Within DFT-r2SCAN, tetragonal AlCu5Zn2 [I4/mmm] is found to have a formation energy of -0.15 eV/atom. Within TM, trigonal Nb2Re7 [P-3m1] is found to have a formation energy of 0.06 eV/atom. cubic Bi2C4Li6O16S [Fd-3] was studied in DFT-r2SCAN, where its formation energy equals -1.65 eV/atom. Within DFT-PBEsol, rhombohedral Ta2W5 [R-3m] is found to have a formation energy of -0.10 eV/atom. Within PET-OMat-S (machine-learned potential), hexagonal AuCuP2Sr2 [P-6m2] is found to have a formation energy of -0.86 eV/atom. Y2Zr2Se7 [C2/m] was studied in DFT-PBEsol, where its formation energy equals -1.39 eV/atom. Cd4SSeTe2 [P-4m2] was studied in DFT (LDA), where its formation energy equals -0.46 eV/atom. Within rVV10, tetragonal C2FeZr [P4/nmm] is found to have a formation energy of -0.35 eV/atom. Within DFT-PBEsol, monoclinic Hg4SSeTe2 [C2/m] is found to have a formation energy of -0.08 eV/atom. TiPtS4 [P-3m1] was studied in MACE-MPA-0 (machine-learned potential) (remark: doubtful: it includes the strain energy of another functional's geometry), where its formation energy equals -0.79 eV/atom. monoclinic Ag6AlCu3In2 [C2/m] was studied in BEEF-vdW (remark: doubtful: it includes the strain energy of another functional's geometry), where its formation energy equals 0.08 eV/atom. Within MS-B86bl, hexagonal Al3NiY3Zn2 [P-62m] is found to have a formation energy of -0.55 eV/atom.